Q: What does r2SCAN meta-GGA give for monoclinic Na3LiSr2O4 (space group Cm) (+2% biaxial strain parallel to (100), zero out-of-plane strain)?
A: The calculated E_gap is 3.3 eV.

Task: estimate the BEEF-vdW result for Mg7Ga (space group P-6m2).
Answer: atomic volume 22 Å^3/atom

Task: estimate the DFT (PBEsol) result for monoclinic AgPb2Br5 (space group C2/c) (pressure: 1.5 GPa) (remark: without LO-TO splitting).
Answer: highest phonon wavenumber at q = 0 (without LO–TO splitting) 148 cm-1

Q: What does r2SCAN meta-GGA give for Cs2HgSiSe4 (space group I-4) (on the lattice of Cs2HgGeSe4) (remark: without LO-TO splitting)?
A: The highest phonon wavenumber at q = 0 (without LO–TO splitting) is 389 cm-1.